{"formula": "Ru3PtAl4", "sg": "Pmmm", "xc": "SevenNet-0 (machine-learned potential)", "formation energy [eV per atom]": -0.8}
{"formula": "ReSn3S6Se2", "sg": "No. 6", "xc": "DFT-HSE06", "net magnetic moment [μB per atom]": 0.1}
{"formula": "PdAg2Sn4", "sg": "C2/m", "xc": "DFT-PBEsol", "density of states within about 0.2 eV of the Fermi level [states/eV per atom]": 0.369, "shear modulus (Hill average) [GPa]": 24.95, "Young's modulus (Hill average) [GPa]": 67.97, "Poisson's ratio (Hill average)": 0.362, "longitudinal speed of sound in a polycrystal [km/s]": 3.647, "transverse speed of sound in a polycrystal [km/s]": 1.695}
{"formula": "Co7Ni2Cu", "sg": "No. 156", "xc": "DFT-r2SCAN", "remark": "doubtful: it includes the strain energy of another functional's geometry", "formation energy [eV per atom]": 0.0}
{"formula": "Ta3ReS6Se2", "sg": "Imm2", "case": "-1.5% biaxial strain in the (010) plane", "xc": "r2SCAN+D3(BJ)", "volume [Å³ per atom]": 19}
{"formula": "GeSb2Se2Te2", "sg": "No. 166", "xc": "PET-OMAD-S (machine-learned potential)", "volume [Å³ per atom]": 26}
{"formula": "CoCrCl6", "sg": "No. 148", "xc": "AM05", "remark": "doubtful: the run may have ended in a false, metastable or unconverged electronic or spin state", "density of states within about 0.2 eV of the Fermi level [states/eV per atom]": 1.089, "spin polarisation near the Fermi level [%]": 16.26, "largest spin moment on one atom [μB]": 2.356}
{"formula": "Ca2Co3Cd", "sg": "No. 166", "case": "up-up-down magnetic order", "xc": "DFT (LDA)", "density of states within about 0.2 eV of the Fermi level [states/eV per atom]": 1.509, "spin polarisation near the Fermi level [%]": -0.19, "largest spin moment on one atom [μB]": 0.786, "energy relative to the parallel start [meV per Co atom]": 119.8}
{"formula": "Cr4CoNiB4", "sg": "No. 47", "case": "under biaxial strain of -2% in the (100) plane", "xc": "DFT-PBEsol", "density of states within about 0.2 eV of the Fermi level [states/eV per atom]": 0.672, "energy relative to the unstrained cell [meV/atom]": 10.45, "mean in-plane stress, positive in tension [GPa]": -9.817}
{"formula": "Sr2RhNiSi2", "sg": "No. 115", "xc": "AM05", "density of states within about 0.2 eV of the Fermi level [states/eV per atom]": 0.690}
{"formula": "Si3ZrO8", "sg": "P-42m", "xc": "DFT-PBEsol", "remark": "without LO-TO splitting", "highest zone-center phonon frequency [cm⁻¹]": 921}
{"formula": "Co3Cu2Ni", "sg": "No. 12", "case": "using the Co3Cu2Al cell parameters", "xc": "DFT-PBEsol", "spin polarisation near the Fermi level [%]": -67.84, "largest spin moment on one atom [μB]": 1.676}